DFT results

formula  symmetry  system  method  remark  result
P4S3I2  Pnma  (210) surface  r2SCAN+rVV10  -  surface energy per unit area 0.15 J/m^2
Sr2ZnO2Se  R3m  -  HSE06  -  calculated bandgap 3.36 eV
orthorhombic TiO(SO4)·H2O  P212121, No. 19  -  r²SCAN  -  self-trapped electron level depth 1.70 eV; self-trapping energy E_ST for electrons 0.74 eV; depth of the self-trapped electron level on Ti 1.70 eV
orthorhombic Rb4Tl2PbHg8CdS16  F222, No. 22  -  r²SCAN  -  density ρ 5.61 g/cc; E_compound − E_competing phases 29 meV/atom; crystal binding energy relative to isolated atoms 2.48 eV/atom
monoclinic KTlLa2Se4  P2/m, No. 10  -  r2SCAN+rVV10  -  K_0 39 GPa
Fe2Co4Pt9Al  P4/mmm  -  r²SCAN  -  cell volume per atom 13.9 Å3/atom
Ca2Sb2O7  Imma  (110) surface  r²SCAN  may be polar  surface energy per unit area 1.58 J/m^2
monoclinic LiCu3ZnSi2S7  Cc, No. 9  -  r²SCAN  -  shear modulus 33 GPa; Young's modulus 85 GPa
MgGa2SiP4  I-4  -  r²SCAN  -  K_0 83 GPa
Ca7Ag24BeF48  Cm  -  HSE06  -  calculated min. direct gap 0.52 eV
monoclinic UCN  C2/m, No. 12  -  r²SCAN  -  cell volume per atom 13.1 Å3/atom
Ag16In16PSe15S15At  P1  -  HSEsol  -  calculated bandgap 0.86 eV